According to PBE, Pb₅S₃Se₂ [R-3m, #166] has a computed electronic band gap of 0.33 eV.
At the PBEsol level, niobia [Cmmm, #65] shows a computed electronic band gap of 1.49 eV. Experiment gives Nb2O5 (phase not stated) a band gap of 3.4 eV (n-type).
At the PBE level, Ba₂HfTiO₆ [Fm-3m, #225] shows a computed electronic band gap of 2.48 eV. Experimentally, BaHf0.5Ti0.5O3 (alloy, amorphous) has an optical gap of 4.6 eV (film, spectroscopic ellipsometry).
At the PBE level, MnRuCo₂Pt₂Ni₂ [P4/mmm, #123] (-3.6% biaxial (001) strain at constant perpendicular cell length) shows a computed electronic band gap of 0.00 eV.
At the r2SCAN+D3(BJ) level, MgSnO₂ [P4/nmm, #129] shows a computed electronic band gap of 1.70 eV.
At the HSE06 level, an atomically thin sheet of Hf₂Zr₂Se₄Te₃S (uniaxially strained by +2% along a shortest lattice vector, transverse dimensions unchanged) (remark: doubtful: the step to a band edge, which was taken from another method's bands, may not hold here) shows a computed electronic band gap of 0.29 eV.
According to HSE06@PBE, Ga₅AlN₆ [Pm, #6] has a computed electronic band gap of 3.38 eV.
According to HSE06, InGaSeS [P3m1, #156] (P = 3 GPa) has a computed electronic band gap of 1.61 eV.